r2SCAN meta-GGA run on VFeAs2 (space group Pmc21), spins up-down-up-down finished: density of states within about 0.4 eV of the Fermi level = 0.592 states/eV per atom, largest spin moment on one atom = 2.441 μB
DFT-LDA run on tetragonal Au₂LiSb (space group P4/mmm) (remark: doubtful: it relaxed to a cell whose proportions differ from the given one's by over 8%; without LO-TO splitting) finished: highest zone-center phonon frequency = 359 cm⁻¹
SCAN run on tetragonal Sn₂ZrPbO₆ (space group P4mm), pressure: 5 GPa finished: mean electron effective mass = 0.34 electron masses
TPSS run on tetragonal VRu₂Ga (space group P4₂/mmc) (remark: doubtful: it includes the strain energy of another functional's geometry) finished: energy relative to the Fm-3m order = 58.39 meV/atom
r2SCAN+D4 run on triclinic C₁₃H₁₂N₂O₂ (space group P1̄), under biaxial strain of +2.4% in the (001) plane, other dimensions fixed finished: hole mass (harmonic mean over directions) = 4.828 m_e, energy relative to the unstrained cell = 0.541 meV/atom, mean in-plane stress, positive in tension = 0.347 GPa
r2SCAN+D3(BJ) run on TiWS3Se (space group P3m1) finished: bulk modulus = 54 GPa
PBEsol+DMFT run on cubic CoRhAl (space group F4̄3m) finished: computed band gap = 0.00 eV
PET-OMAD-S (machine-learned potential) run on rhombohedral Rb₃KIn₄As₄H₄ (space group R3m) finished: formation energy = -0.32 eV per atom
DFT (PBEsol) run on hexagonal Ti₄PbSn (space group P6̄m2) finished: volume = 18.1 Å³ per atom
SevenNet-0 (machine-learned potential) run on rhombohedral La₂AlGaO₆ (space group R3̄) finished: lowest optical phonon at the zone centre (negative if imaginary) = 32.18 cm⁻¹
HSE06 hybrid DFT run on orthorhombic IrAlO₄ (space group Cmmm) (remark: doubtful: it includes the strain energy of another functional's geometry) finished: energy relative to the I41md order = 61.92 meV/atom
PET-OMat-S (machine-learned potential) run on orthorhombic Fe₃Pd₂Ni (space group Imma), biaxially strained by +1.6% in the (001) plane finished: volume = 13.1 Å³ per atom